Calculations on AlInSc2N4 (P4mm) with r²SCAN yield an electron band mass of 0.31 m0.

Calculations on ZnCdMg2Se4 (R3m) with MGGAC yield an electron band mass of 0.27 m0.

With r²SCAN, we obtain for SnAl2MgAs4 (I-42m) an electron band mass of 0.35 m0.

Calculations on Al3InP2Sb2 (P-4m2) with PBEsol yield an electron band mass of 0.23 m0.

With rMS-RPBEl, we obtain for LiInSnTe3Se (P1) (remark: doubtful) an electron band mass of 0.23 m0.

Calculations on HfYNO2 (I212121) with r²SCAN yield an electron band mass of 0.57 m0.

Calculations on CsNO2 (Imm2) with LDA yield an electron band mass of 1.92 m0.

Calculations on RbCsS (P4/nmm) with PBEsol yield an electron band mass of 0.35 m0.

Calculations on WAlYO6 (P312) with r²SCAN yield an electron band mass of 1.21 m0.

With HSE06, we obtain for Ga2AlLi3O6 (P-31m) an electron band mass of 0.46 m0.

With HSE06, we obtain for Zn4MgSe3Te2 (R3m) an electron band mass of 0.15 m0.

Calculations on Ga2CuAuO4 (P-6m2) with LDA+U (remark: doubtful: the gap is so narrow that the bands may be inverted) yield an electron band mass of 0.41 m0.